Calculated properties

With DFT (r2SCAN), we obtain for substitutional Cl on the C site at the Si core of the basal 90° Shockley partial dislocation in hexagonal silicon carbide (P63mc) (4H polytype, Burgers vector 1/3⟨1-100⟩, line along ⟨11-20⟩, glide plane (0001), core structure: glide set, with the single-period reconstruction, one defect per 12.3 Å of line) a distance between chlorine and its closest atom in the bulk, charge +3 of 2.28 angstrom and a Löwdin charge of Cl in the bulk, charge state +3 of 0.12 e.
Calculations on Cl occupying an interstitial site at a ⟨100⟩ dislocation of edge character in cubic molybdenum (Im-3m) (⟨100⟩(011) slip system, dislocation line along ⟨011⟩, one defect every 8.9 Å along the dislocation) with DFT (PBEsol) yield a nearest-neighbor distance of Cl in the bulk of 2.16 angstrom and a Lowdin charge of Cl, bulk of 0.50 e.